Task: estimate the r²SCAN + T-matrix and Boltzmann transport result for Hf on the Zn site (Hf_Zn) in B4 zinc oxide (defects of charge +2 at 1×10²⁰ cm⁻³, no scattering by free electrons or holes, mean over crystal directions) (remark: this method missed its lab check on dopants that give free carriers; the defect's scattering is probably a little low; the change in the bonds probably reaches beyond the atoms calculated).
Answer: lattice thermal conductivity κL at 300 K including only the force-constant perturbation of the defect 30.6 W/mK

Q: What does HSE06 (partly with r²SCAN force constants) + T-matrix and Boltzmann transport give for P on Ga's site in wurtzite GaN (P63mc) (charge +2, no free-carrier scattering, averaged over directions) (remark: the same calculation in r2SCAN missed its lab check on dopants that give free carriers; the defect's scattering is probably a little low)?
A: The lattice thermal conductivity at 300 K for a defect concentration of 1 × 10¹⁷ cm⁻³ is 238 W/mK, the lattice component of the thermal conductivity at 300 K with 1 × 10¹⁸ defects per cm³ is 235 W/mK, the lattice thermal conductivity κl (300 K, 1e19 defects/cm³) is 214 W/mK, the 300 K lattice thermal conductivity at a defect density of 1E20 cm-3 is 149 W/mK and the phonon heat conductivity for 1 × 10²¹ defects per cubic centimeter at 300 K is 74.5 W/mK.

Task: estimate the HSE06 (partly with r²SCAN force constants) + T-matrix and Boltzmann transport result for Mg on the C site (Mg_C) in 4H-silicon carbide (P63mc) (neutral defect at the C k site of the 4H polytype, off-site Mg after relaxation (similar to a vacancy–interstitial pair), isotropic average) (remark: the same calculation in r2SCAN missed its lab check; from a small supercell, whose images affect the defect strongly).
Answer: lattice thermal conductivity at 300 K for a defect concentration of 1 × 10¹⁷ cm⁻³ 469 W/mK, lattice component of the thermal conductivity at 300 K with 1 × 10¹⁸ defects per cm³ 449 W/mK, lattice thermal conductivity κl (300 K, 1e19 defects/cm³) 341 W/mK and 300 K lattice thermal conductivity at a defect density of 1E20 cm-3 168 W/mK

Task: estimate the PBEsol (partly with r²SCAN force constants) + T-matrix and Boltzmann transport result for H on P's site in zinc-blende AlP (F-43m) (neutral, H relaxed off the site, like an interstitial beside a vacancy, 1e20 defects/cm³) (remark: the same calculation in r2SCAN missed its lab check).
Answer: κ_lat at 300 K with the defects modeled as pure mass disorder 67.7 W/mK and lattice thermal conductivity κL at 300 K including only the force-constant perturbation of the defect 29.7 W/mK

Q: What does HSE06 (partly with r²SCAN force constants) + T-matrix and Boltzmann transport give for a substitutional Ba impurity (Ba_C) in diamond (carbon) (1 × 10²⁰ neutral defects per cubic centimeter) (remark: the same calculation in r2SCAN missed its lab check; from a small supercell, whose images affect the defect strongly)?
A: The lattice contribution to thermal conductivity at 300 K including boundary scattering with Lb = 20 nm is 58.2 W/mK, the lattice contribution to thermal conductivity at 300 K including boundary scattering with Lb = 100 nm is 141 W/mK and the lattice contribution to thermal conductivity at 300 K including boundary scattering with Lb = 1000 nm is 236 W/mK.

Task: estimate the r²SCAN + T-matrix and Boltzmann transport result for Ce on the Al site (Ce_Al) in 2H-aluminum nitride (defects of charge +1 at 1×10²⁰ cm⁻³, no scattering by free electrons or holes, mean over crystal directions) (remark: this method missed its lab check on dopants that give free carriers).
Answer: κ_lat at 300 K with the defects modeled as pure mass disorder 132 W/mK

Task: estimate the HSE06 (partly with r²SCAN force constants) + T-matrix and Boltzmann transport result for P on O's site in beta-Ga2O3 (C2/m) (threefold (two tetrahedral Ga neighbors) O site, charge +1, P relaxed off the site, no free-carrier scattering, 1e20 defects/cm³, averaged over directions) (remark: the same calculation in r2SCAN missed its lab check on dopants that give free carriers; the defect's scattering is probably a little low).
Answer: lattice contribution to thermal conductivity at 300 K including boundary scattering with Lb = 20 nm 4.73 W/mK, lattice contribution to thermal conductivity at 300 K including boundary scattering with Lb = 100 nm 7.20 W/mK and lattice contribution to thermal conductivity at 300 K including boundary scattering with Lb = 1000 nm 10.8 W/mK

Task: estimate the HSE06 (partly with r²SCAN force constants) + T-matrix and Boltzmann transport result for Mn on the Al site (Mn_Al) in α-alumina (isotropic average, defect density 1e20 cm-3, +1 charge state, 3 unpaired spins, electron-phonon scattering not included) (remark: the same calculation in r2SCAN missed its lab check on dopants that give free carriers; the defect's scattering is probably a little low; leaves out scattering by the defect's spin or reorientation).
Answer: lattice thermal conductivity κL at 300 K including only the force-constant perturbation of the defect 35.9 W/mK

Task: estimate the PBEsol (partly with r²SCAN force constants) + T-matrix and Boltzmann transport result for O on the As site (O_As) in cubic boron arsenide (net charge -1, 2 unpaired e⁻, O relaxes away from the ideal site, no scattering by free electrons or holes) (remark: the same calculation in r2SCAN missed its lab check on dopants that give free carriers; leaves out scattering by the defect's spin or reorientation; from a small supercell, whose images affect the defect strongly).
Answer: lattice thermal conductivity at 300 K for a defect concentration of 1 × 10¹⁷ cm⁻³ 1220 W/mK, lattice component of the thermal conductivity at 300 K with 1 × 10¹⁸ defects per cm³ 1000 W/mK, lattice thermal conductivity κl (300 K, 1e19 defects/cm³) 409 W/mK, 300 K lattice thermal conductivity at a defect density of 1E20 cm-3 112 W/mK and phonon heat conductivity for 1 × 10²¹ defects per cubic centimeter at 300 K 37.3 W/mK

Q: What does PBEsol (partly with r²SCAN force constants) + T-matrix and Boltzmann transport give for As on the P site (As_P) in zincblende indium phosphide (F-43m) (1 × 10²⁰ neutral defects per cubic centimeter) (remark: the same calculation in r2SCAN missed its lab check)?
A: The lattice contribution to thermal conductivity at 300 K including boundary scattering with Lb = 20 nm is 4.28 W/mK, the lattice contribution to thermal conductivity at 300 K including boundary scattering with Lb = 100 nm is 10.3 W/mK and the lattice contribution to thermal conductivity at 300 K including boundary scattering with Lb = 1000 nm is 22.1 W/mK.

Q: What does r²SCAN + T-matrix and Boltzmann transport give for Er on Mg's site in MgO (Fm-3m) (charge +1, no free-carrier scattering, 1e20 defects/cm³) (remark: this method missed its lab check on dopants that give free carriers)?
A: The κ_lat at 300 K with the defects modeled as pure mass disorder is 42.2 W/mK.

Task: estimate the HSE06 (partly with r²SCAN force constants) + T-matrix and Boltzmann transport result for La on the Zn site (La_Zn) in rhombohedral indium gallium zinc oxide (R3m) (orientationally averaged, ordered configuration, +1 charge state, without scattering by free carriers) (remark: the same calculation in r2SCAN missed its lab check on dopants that give free carriers; the defect's scattering is probably a little low; the real, disordered material conducts heat much less well).
Answer: lattice thermal conductivity at 300 K for a defect concentration of 1 × 10¹⁷ cm⁻³ 25.3 W/mK, lattice component of the thermal conductivity at 300 K with 1 × 10¹⁸ defects per cm³ 24.9 W/mK, lattice thermal conductivity κl (300 K, 1e19 defects/cm³) 22.2 W/mK, 300 K lattice thermal conductivity at a defect density of 1E20 cm-3 15.2 W/mK and phonon heat conductivity for 1 × 10²¹ defects per cubic centimeter at 300 K 7.26 W/mK

Q: What does r²SCAN + T-matrix and Boltzmann transport give for Hf on the In site (Hf_In) in zincblende indium arsenide (F-43m) (q = +1, n_def = 1 × 10²⁰ cm⁻³, no scattering by free carriers) (remark: this method missed its lab check on dopants that give free carriers; the defect's scattering is probably a little low; the host's gap nearly or wholly closes in this functional)?
A: The lattice thermal conductivity κL at 300 K including only the force-constant perturbation of the defect is 16.9 W/mK.

Q: What does PBEsol (partly with r²SCAN force constants) + T-matrix and Boltzmann transport give for a substitutional Nb impurity (Nb_Si) in diamond cubic silicon (1 × 10^20 defects per cm^3, each with charge -1 and 2 unpaired electrons, no phonon scattering by free carriers) (remark: the same calculation in r2SCAN missed its lab check on dopants that give free carriers; leaves out scattering by the defect's spin or reorientation; from a small supercell, whose images affect the defect strongly)?
A: The lattice contribution to thermal conductivity at 300 K including boundary scattering with Lb = 20 nm is 10.9 W/mK, the lattice contribution to thermal conductivity at 300 K including boundary scattering with Lb = 100 nm is 19.2 W/mK and the lattice contribution to thermal conductivity at 300 K including boundary scattering with Lb = 1000 nm is 28.6 W/mK.

Task: estimate the r²SCAN + T-matrix and Boltzmann transport result for P on O's site in bixbyite In2O3 (Ia-3) (charge +5, P relaxed off the site, like an interstitial beside a vacancy, no free-carrier scattering) (remark: this method missed its lab check on dopants that give free carriers; the defect's scattering is probably a little low; may not be converged in the phonon mesh; rough, as an atom is too loosely held to be harmonic).
Answer: lattice thermal conductivity at 300 K for a defect concentration of 1 × 10¹⁷ cm⁻³ 13.4 W/mK, lattice component of the thermal conductivity at 300 K with 1 × 10¹⁸ defects per cm³ 13.0 W/mK, lattice thermal conductivity κl (300 K, 1e19 defects/cm³) 10.7 W/mK and 300 K lattice thermal conductivity at a defect density of 1E20 cm-3 5.48 W/mK

Q: What does PBEsol (partly with r²SCAN force constants) + T-matrix and Boltzmann transport give for oxygen vacancies in monoclinic hafnium oxide (three-coordinate oxygen site, charge state +2, defect density 1 × 10^20 cm^-3, without electron-phonon scattering, orientationally averaged) (remark: the same calculation in r2SCAN missed its lab check on dopants that give free carriers; the defect's scattering is probably a little low; the host's anharmonic force constants fit less well than usual; a lower structure may have been missed; this charge state may not be the stable one)?
A: The lattice contribution to thermal conductivity at 300 K including boundary scattering with Lb = 20 nm is 4.62 W/mK, the lattice contribution to thermal conductivity at 300 K including boundary scattering with Lb = 100 nm is 6.94 W/mK and the lattice contribution to thermal conductivity at 300 K including boundary scattering with Lb = 1000 nm is 9.59 W/mK.

Q: What does HSE06 (partly with r²SCAN force constants) + Boltzmann transport (3- and 4-phonon scattering) give for 3C-gallium phosphide (remark: only informally compared with measurements)?
A: The lattice thermal conductivity at 300 K without isotope scattering is 127 W/mK.

Q: What does HSE06 (partly with r²SCAN force constants) + T-matrix and Boltzmann transport give for F on the As site (F_As) in B3 aluminum arsenide (neutral charge state, relaxed off-site F, interstitial-vacancy-like configuration) (remark: the same calculation in r2SCAN missed its lab check)?
A: The lattice thermal conductivity at 300 K for a defect concentration of 1 × 10¹⁷ cm⁻³ is 99.6 W/mK, the lattice component of the thermal conductivity at 300 K with 1 × 10¹⁸ defects per cm³ is 95.5 W/mK, the lattice thermal conductivity κl (300 K, 1e19 defects/cm³) is 71.4 W/mK, the 300 K lattice thermal conductivity at a defect density of 1E20 cm-3 is 30.3 W/mK and the phonon heat conductivity for 1 × 10²¹ defects per cubic centimeter at 300 K is 10.2 W/mK.

Task: estimate the HSE06 (partly with r²SCAN force constants) + T-matrix and Boltzmann transport result for Se on the N site (Se_N) in beta-silicon nitride (N site at Wyckoff 2c (3-fold axis), q = +1, without phonon–carrier scattering, defect density 1e20 cm⁻³, orientational average) (remark: the same calculation in r2SCAN missed its lab check on dopants that give free carriers; the defect's scattering is probably a little low; this method makes the pure crystal's conductivity far too high).
Answer: lattice thermal conductivity κL at 300 K including only the force-constant perturbation of the defect 130 W/mK

Task: estimate the PBEsol (partly with r²SCAN force constants) + T-matrix and Boltzmann transport result for P in an interstitial position (P_i) in zincblende Ge0.5Si0.5 (modeled as ordered, q = +1 defects at 1E20/cm³, no phonon scattering by electrons or holes) (remark: the same calculation in r2SCAN missed its lab check on dopants that give free carriers; from a small supercell, whose images affect the defect strongly; the real, disordered material conducts heat much less well; the force constants are rough).
Answer: κ_lat at 300 K with defect-induced IFC changes alone (defect mass set to zero) 52.3 W/mK

Task: estimate the r²SCAN + T-matrix and Boltzmann transport result for Cr on the B site (Cr_B) in cubic boron nitride (F-43m) (1 × 10^20 defects per cm^3, each with charge +1 and 2 unpaired electrons, no phonon scattering by free carriers) (remark: this method missed its lab check on dopants that give free carriers; the defect's scattering is probably a little low; leaves out scattering by the defect's spin or reorientation).
Answer: lattice thermal conductivity κL at 300 K including only the force-constant perturbation of the defect 430 W/mK

Task: estimate the r²SCAN + T-matrix and Boltzmann transport result for Li in an interstitial position (Li_i) in zincblende boron phosphide (F-43m) (charge state +1, free-carrier scattering neglected) (remark: this method missed its lab check on dopants that give free carriers).
Answer: lattice thermal conductivity at 300 K for a defect concentration of 1 × 10¹⁷ cm⁻³ 473 W/mK, lattice component of the thermal conductivity at 300 K with 1 × 10¹⁸ defects per cm³ 471 W/mK, lattice thermal conductivity κl (300 K, 1e19 defects/cm³) 456 W/mK, 300 K lattice thermal conductivity at a defect density of 1E20 cm-3 370 W/mK and phonon heat conductivity for 1 × 10²¹ defects per cubic centimeter at 300 K 201 W/mK